Computed values

compound	symmetry	system	theory	remark	result	observed
1T-PtSe2	P-3m1	Ta substituting for Pt, 1 in 18	r2SCAN+SOC	doubtful: it includes the strain energy of another functional's geometry	substitution energy -0.5 eV	-
MgZn2O3	P-3m1	-	PET-OMat-S (machine-learned potential)	-	volume per atom 10 Å³ per atom	-
delta-Al3Ni2	P-3m1	-	GGA-PBEsol	-	average DOS within approximately ±0.4 eV of the Fermi level 0.276 states/eV per atom	-
monoclinic Hf$_{3}$CoSi$_{3}$	C2/m, no. 12	antimony on the silicon site (next to 3 Co, 5 Hf and 1 Si), 8.33% Sb-doped	r²SCAN	-	lattice parameter a 9.767 angstrom; unit-cell parameter b 3.852 angstrom; cell length c 12.81 angstrom; mean dopant–neighbour distance over the 9 closest atoms 2.733 angstrom; lattice volume change on a per-atom basis 2.375 %	-
monoclinic La$_{4}$Sb$_{3}$O$_{4}$	C2, no. 5	neutral lanthanum vacancy (site 2 of 3), 33-atom simulation cell	r²SCAN	-	average DOS within approximately ±0.4 eV of the Fermi level 0.268 states/eV per atom	-
Sr2RuH6	Fm-3m	(110) surface, 10.6 Å film	DFT-LDA	-	CBM depth below vacuum 2.3 eV	-
(001) triclinic NaSO$_{4}$ surface	P$\bar{1}$, no. 2	11.5-Å-thick slab	HISS	-	calculated smallest direct gap 7.981 eV	-
monoclinic MnCo$_{4}$In$_{3}$	C2/m, no. 12	-	GGA-PBEsol	-	net magnetization 0.7 μ_B/atom	-
orthorhombic Zr$_{3}$TaSi$_{2}$	Fmm2, no. 42	neutral silicon vacancy, 36-atom simulation cell	HSE12	-	average DOS within approximately ±0.4 eV of the Fermi level 0.352 states/eV per atom	-
(110) tetragonal Pt$_{3}$PdNi$_{4}$ surface	P4mm, no. 99	5.7-Å-thick slab	HSE	doubtful: the cells may be in different spin or electronic states, so their differences needn't come from the stated change	net magnetization 0.7 μ_B/atom	-
orthorhombic IrRh$_{3}$Al$_{12}$	Imm2, no. 44	-	PET-MAD-S 1.6 (machine-learned potential)	-	Hill-averaged shear modulus G$_{H}$ 57.63 GPa; VRH-averaged elastic modulus E 151.1 GPa; highest Γ-point phonon frequency of the simulation cell 425.1 cm^-1; IrAl$_{3}$–RhAl$_{3}$ mixing energy (P63/mmc endmembers as reference) 0.117 meV/atom; isotropic Poisson ratio (VRH) 0.311; longitudinal acoustic velocity (polycrystalline average) 6.120 km s⁻¹	-
stannite Cu2HgGeS4	I-42m	Pt substituting for Cu, 25% Pt	HSE	-	calculated max. energy gap near E$_{F}$ 0.248 eV; calculated E$_{LUMO}$ − E$_{HOMO}$ 0.000 eV	undoped Cu2HgGeS4 (high-temperature orthorhombic, Pmn21): band gap = 1.6 eV
hexagonal Mg$_{3}$Zr$_{4}$	P6$_{3}$/m, no. 176	tin on the magnesium site, 1/12 substitution	GGA-PBEsol	-	average DOS within approximately ±0.4 eV of the Fermi level 0.846 states/eV per atom	-
(10$\bar{1}$0) trigonal CoPt$_{2}$Ni$_{3}$ surface	P$\bar{3}$m1, no. 164	4.6-Å-thick slab	GGA-PBEsol	-	average DOS within approximately ±0.2 eV of the Fermi level 1.623 states/eV per atom; degree of spin polarisation around E$_{F}$ -67.78 %; highest spin moment of any atom 2.014 Bohr magnetons	-
tetragonal TaNi$_{6}$Ga	P4/mmm, no. 123	-	DFT-LDA	-	average DOS within approximately ±0.4 eV of the Fermi level 0.420 states/eV per atom	-
orthorhombic RbPd$_{2}$F$_{5}$	Imma, no. 74	neutral fluorine vacancy (site 2 of 2), 32-atom simulation cell, with respect to the elemental phases	r²SCAN	-	E$_{form}$ 2.5 eV	-